Computed values

Compound	Space group	Functional	Valence-band separation Ev1 − Ev2 [eV]
orthorhombic MgRb2IBr3	Immm	r2SCAN+rVV10	0.05